Simulation summary

RPBE on rescaled rev-vdW-DF2 geometries gives a single S_Ti substitutional defect in the first atomic layer of C54-TiSi2(131) with mixed Si/Ti termination (a < b < c setting, S relaxes off-site) (remark: the same calculation in rev-vdW-DF2 missed its lab check on pure metals; metastable, as the impurity lies lower away from the site) an E_f(S_Ti) referenced to H2S(g) − H2(g) and solid Ti of 0.88 eV and a segregation energy relative to the equivalent site 4.6 Å below the surface (negative if this site is favored) of -3.01 eV. r2SCAN+rVV10 predicts that the reaction Ni* + 2 HCl(g) + TMEDA(g) → Ni vacancy holding 2 H + NiCl2(TMEDA)(g) (TMEDA = tetramethylethylenediamine) at a top Ni atom (originally bonded to 5 O) on clean NiO(100) (1.38 nm² supercell) (remark: not checked against measurements) has an overall ΔE per removed atom of -1.81 eV. PBEsol on HSE06 geometries predicts that the Li_Al–Ga_Al center in wurtzite AlN in P6_3mc, hexagonal (charge state -1, total spin 1/2, point group approx. Cs) has a net unpaired spin on all aluminum atoms combined of 0.02 electrons, a net unpaired spin on all gallium atoms combined of 0.00 electrons, a net unpaired spin on all lithium atoms combined of 0.02 electrons and a net unpaired spin on all nitrogen atoms combined of 0.96 electrons. HSE06 predicts that the Va_C–Se_C center in cubic C in Fd-3m, cubic (lowest-energy state along the hop path) (remark: depends on the cell's size; a rival form or path lies close; the same calculation in r2SCAN missed its lab check) has a relaxation volume in charge state 0 of 4.8 Å3. LAK with a full core hole on r2SCAN geometries gives an O atom (neighbours Ga at 1.84 Å (which has 4 O), Ga at 1.88 Å (3 O), In at 2.17 Å (6 O); 2.49 Å from the defect) at an O vacancy (charge 0; the missing O was bonded to 1 In and 2 Ga; nearest metals Ga at 1.5 Å, In at 1.6 Å, Ga at 2.6 Å, Ga at 3.3 Å and In at 3.4 Å) in amorphous In-Ga oxide (In:Ga = 1:1) (1 eV broadening, energy scale calibrated to ZnO's measured peak) (remark: not checked against measurements; a learned potential made the glass) an O K-edge XANES peak height (absolute cross section, peak 1 of 2) of 0.86 Mb and an O K-edge XAS intensity at the top of peak 2 of 2 (as a cross section) of 0.87 Mb. r2SCAN + one-dimensional multiphonon theory with HSE06 coupling predicts that the point defect B_i in quartz (O2Si) in P3_221, trigonal (total spin moment of 0 μB in the +1 charge state and 1 μB in the 0 charge state, with a metastable structure in the +1 charge state) (remark: one charge is never the lowest (negative U); other routes probably dominate; such values missed their lab check badly, and real capture can be far faster) has a direct NMP hole capture cross section, 300 K, charge state 0 of 1e-22 cm². r²SCAN predicts that an O atom (bonded to 3 Ga at 1.87 to 1.94 Å) in amorphous In-Ga oxide (In:Ga = 1:5) (defect-free, quenched sample 3) (remark: such values missed their lab check; a learned potential made the glass) has a ¹⁷O QCC (C_Q) of 6.55 MHz and a quadrupolar asymmetry of 0.49. one-shot HSE06 on r2SCAN+rVV10 orbitals and geometries gives a freestanding Hf0.5Zr0.5O2 membrane with (-111) faces and 6 cation layers, derived from the monoclinic P21/c polymorph (Hf and Zr in alternate planes, bare, doped with 1 La for Hf and 1 F for O per 44 Å² cell, dopants in the second cation layer) (remark: not checked against measurements; the k-mesh can miss a band edge) an ionization potential (IP) at the face nearest the dopants of 7.81 eV, an IE (face away from the dopants) of 7.34 eV, a dopant-side electron affinity of 2.89 eV, an E_vac − E_CBM at the far surface of 2.42 eV and a theoretical band-gap energy (counting any surface states) of 4.9 eV. PBEsol ΔSCF on r2SCAN+rVV10 geometries gives a C atom (in CH3; bonded to 3 H, and to P of the surface) of reacted InMe3 (split into C2H6In (on In and P) and CH3 (on P)) on clean InP(110) (adsorbate coverage of 0.68 per nm²) (remark: its lab check passed, but had no case like this; other products may be lower) a C 1s binding energy (referenced to the vacuum level of the adsorbate-free surface, calibrated to one measured line) of 289.53 eV. HSE06 gives the point defect Ag_Zr in monoclinic O2Zr (charge +2, spin 1/2, about C1 symmetry, nucleus: O with 3 Zr at 2.17 to 2.24 Å, with the most spin) (remark: a lower, rearranged state exists) an isotropic ¹⁷O hyperfine constant A_iso of -48.4 MHz, an electron–nuclear dipolar coupling constant T for ¹⁷O (A∥ = A_iso + 2T) of -122 MHz, an e²qQ/h for ¹⁷O of -13.4 MHz, a η_EFG of 0.05, a N↑ − N↓ in the atom's Voronoi cell of 0.802 electrons and a site-projected net spin of s character (PAW sphere) of 0.012 electrons. r2SCAN with a full core hole gives an O atom (neighbours Zn at 2.01 Å (which has 5 O), Zn at 2.03 Å (4 O), Zn at 2.12 Å (4 O), In at 2.13 Å (6 O)) in amorphous In-Zn-O with In:Zn = 1:2 (defect-free, melt-quenched sample 7, broadened by 1 eV, energy scale aligned to the experimental peak of ZnO) (remark: not checked against measurements; a learned potential made the glass) an O K-edge XANES peak height (absolute cross section, peak 1 of 3) of 1.27 Mb, an O K-edge XAS intensity at the top of peak 2 of 3 (as a cross section) of 0.73 Mb and an O K-edge NEXAFS cross section at the 3rd of 3 maxima of 0.55 Mb. r²SCAN gives the point defect Mg_i in rhombohedral BaO3Ti (remark: this charge state isn't settled) a minimum Mg–O interatomic distance in charge state +1 of 1.92 Å. r2SCAN ΔSCF on r2SCAN+rVV10 geometries gives a C atom (bonded to 2 O and C, and to Ta of the surface) of intact adsorbed acetic acid on bare Ta(110) (coverage 0.81 per nm²) (remark: not checked against measurements; at best metastable, as a reacted form is lower) a work-function-corrected C 1s BE shift (adsorbate-free surface Φ added) relative to C bonded to 2 O and C in gas-phase AcOH of -3.25 eV, an initial-state contribution to the C 1s core-level shift relative to C bonded to 2 O and C in gas-phase AcOH (work function of the adsorbate-free surface added) of 0.85 eV and a final-state contribution ΔE_final to the C 1s BE shift from C bonded to 2 O and C in gaseous AcOH (vacuum-referenced by adding the adsorbate-free surface's work function) of -4.10 eV. HSE06 ΔSCF on r2SCAN geometries predicts that the In_Zn–Cl_Se center in zinc-blende SeZn in F-43m, cubic (charge 0, atom: Se with 3 Zn at 2.43 to 2.45 Å and 1 In at 2.72 Å, 2.7 Å from the defect) (remark: such values missed their lab check, which had only other elements) has a Se 3d core-level binding energy shift from the defect-free crystal of -0.25 eV. HSE06 on r2SCAN geometries predicts that a Zn atom (bonded to 4 O; 3.82 Å from the defect) at interstitial H (charge +1; as a hydroxyl; nearest metals Zn at 2.4 Å, Zn at 2.6 Å, Zn at 2.8 Å, Ga at 2.9 Å and In at 3.0 Å) in amorphous 1:1:2 indium-gallium-zinc oxide (remark: such values missed their lab check; a learned potential made the glass; includes a lasting rearrangement of the glass) has an electric quadrupole interaction constant C_Q(⁶⁷Zn) of 20.7 MHz. r²SCAN predicts that the Ti_Si–Be_Si center in 4H-CSi in P6_3mc, hexagonal (ground-state configuration in each charge state) (remark: not checked against measurements) has a P_min (q = -1, EF at VBM), lowest principal value of the elastic dipole tensor Pij (P > 0 for expansion) of 4.0 eV, an intermediate principal value of the elastic dipole tensor (positive = expansive) for charge state -1, Fermi level at the VBM of 6.9 eV and a largest principal value of the elastic dipole tensor in charge state -1 with the Fermi level at the VBM (positive for lattice expansion) of 8.5 eV. HISS predicts that interstitial H near the Ge(001)/SiO2 interface (distance 1.0 Å into a-SiO2 from interface 2, bonding: 1 O (charge +1), 1 Ge (charge -1), EF = VBM of Ge, referenced to H2 molecules) (remark: one site in one model; not checked against measurements) has an E_form(q = +1) of 0.15 eV. transition-state theory with Eckart tunneling on ωB97M-V//ωB97X-D3(BJ) predicts that the gas-phase protolysis MoOCl3I + HI → MoOCl2I2 + HCl (remark: this method missed its lab check on rates) has a log₁₀ of the rate coefficient in cm³ molecule⁻¹ s⁻¹ at 100 °C in the high-pressure limit of -21.9, a log₁₀ of the rate coefficient in cm³ molecule⁻¹ s⁻¹ at 200 °C in the high-pressure limit of -20.3, a log₁₀ of the rate coefficient in cm³ molecule⁻¹ s⁻¹ at 300 °C in the high-pressure limit of -19.1 and a log₁₀ of the rate coefficient in cm³ molecule⁻¹ s⁻¹ at 400 °C in the high-pressure limit of -18.3. harmonic transition-state theory on rev-vdW-DF2 predicts that the reaction Al(C2H5)2(EtCp)* → Al(C2H5)2* + (EtCp)* on Al-terminated RuAl(100) (remark: this method missed its lab check on barriers; an adsorbate's ring lies on the surface, and has nearly left its metal; no saddle, and the path may rise further) has a lg(k_fwd/s⁻¹) at 200 °C of 11.8, a lg(k_fwd/s⁻¹) at 300 °C of 11.9 and a lg(k_fwd/s⁻¹) at 400 °C of 12.1. r²SCAN gives an As vacancy near the interface of In0.5Ga0.5As strained in-plane to the InP(001) lattice (3.7 Å into the In0.5Ga0.5As from interface 1, at a site bonded to 2 Ga + 2 In, Fermi level at the VBM of In0.5Ga0.5As, against grey As) (remark: one site in one model; not converged with the cell's size; not checked against measurements) an E_form(q = -1) of 3.29 eV. PBEsol ΔSCF on r2SCAN+rVV10 geometries predicts that a surface Ga atom (bonded to 3 N, and to 2 F of the adsorbate; 1.8 Å below the adsorbate-free surface's top heavy atom) beside reacted MoF6 (turned into F6MoO (with O from the slab, on Ga)) on GaN(0001), with OH on three in four of the top Ga atoms and H2O on the rest (coverage 0.95 per nm²) (remark: its lab check passed, but had no case like this; the slab has an unscreened polarization field; the surface is metastable, as it has a lower form; the slab's own field lowers the top's lines by roughly 0.2 eV against the substrate's; its calibration, in a metal, may not carry over; other products may be lower) has a Ga 2p3/2 binding energy (referenced to the vacuum level of the adsorbate-free surface, calibrated to one measured line) of 1122.43 eV. PBE0-D3(BJ) on r2SCAN+rVV10 geometries predicts that the reaction As-As + HF → As-F + H-As of one molecule with one As-As bond in amorphous As2Se3 network (single bond picked as typical, 2.52 Å, attacked As with Se/As neighbour counts 2/1, leaving As with Se/As counts 2/1, angles 93° and 106° to the bond) (remark: a learned potential made the glass) has a theoretical Eg(Γ) before the molecule arrives of 2.58 eV, a theoretical Eg(Γ) of the cell in the reactant complex of 2.51 eV and a theoretical cell bandgap at the Γ point after the reaction of 2.49 eV. r²SCAN gives polar orthorhombic (Pca21) HfO2 with Ca on 6.25% of the cation sites and compensating vacancies on 3.12% of the O sites (clamped to the polar phase's (001) plane at +2% biaxial strain, in its own lowest orientation, one quasi-random Hf30Ca2O62 cell) (remark: not checked against measurements) a shortest lattice parameter of the pseudocubic cell of 4.989 Å, an intermediate edge length of the pseudocubic cell of 5.135 Å and a long-axis lattice parameter of the pseudocubic cell of 5.362 Å. r2SCAN ΔSCF on r2SCAN+rVV10 geometries gives a surface N atom (bonded to 2 Si, and to Si of the adsorbate; 0.2 Å below the adsorbate-free surface's top heavy atom) beside the adsorbed product of the step SiCl3* → SiCl2* + Cl* (earlier: Si2Cl6 dissociates at its bond to SiCl3; SiCl3 = trichlorosilyl) on bare β-Si3N4(0001) (coverage 0.67 per nm²) (remark: its lab check passed, but had no case like this; the surface is metastable, as it has a lower form; the product may have lower forms) a N 1s binding energy (referenced to the vacuum level of the adsorbate-free surface, calibrated to one measured line) of 403.52 eV, a N 1s core-level shift with respect to the substrate line of 0.88 eV, an initial-state contribution to the N 1s core-level shift relative to the substrate peak of 1.24 eV and a screening component of the substrate-referenced nitrogen 1s binding-energy shift of -0.36 eV.